| crystal | space group | theory | mean free path of conduction electrons at 300 K with the r2SCAN meta-GGA [nm] |
|---|---|---|---|
| Nb2O3 | C2/c | phonons alone in r²SCAN, at 300 K | 5.4 |
| tetragonal intermetallic BaMg2Sn2 | #129 | phonons alone in r²SCAN, at 300 K | 10.1 |
| hexagonal intermetallic AcIr3Ga2 | #191 | phonons alone in r²SCAN, at 300 K | 6.0 |
| hexagonal zirconium germanide (Zr2Ge) | #189 | phonons alone in r²SCAN, at 300 K | 6.0 |
| orthorhombic V2BC | #63 | phonons alone in r²SCAN, at 300 K | 4.0 |
| zirconium tin carbide MAX phase | #194 | phonons alone in r²SCAN, at 300 K | 9.1 |
| Zr4GaC2 | Cmcm | phonons alone in r²SCAN, at 300 K | 4.8 |
| orthorhombic intermetallic La5Pt2Al3 | #63 | phonons alone in r²SCAN, at 300 K | 1.7 |
| DyCd | Pm-3m | phonons alone in r²SCAN, at 300 K | 3.7 |
| orthorhombic hafnium gallium carbide (Hf4GaC2) | #63 | phonons alone in r²SCAN, at 300 K | 5.3 |
| TaNb2B4 | Immm | phonons alone in r²SCAN, at 300 K | 11.3 |
| cubic lanthanum terbium selenide (La6TbSe8) | #225 | phonons alone in r²SCAN, at 300 K | 7.3 |
| cubic intermetallic CaMgAl4 | #216 | phonons alone in r²SCAN, at 300 K | 9.1 |
| inverse perovskite Sc3InN | - | phonons alone in r²SCAN, at 300 K | 9.8 |
| monoclinic Zr5O2N5 | #12 | phonons alone in r²SCAN, at 300 K | 7.2 |
| In3S4 | C2/m | phonons alone in r²SCAN, at 300 K | 4.7 |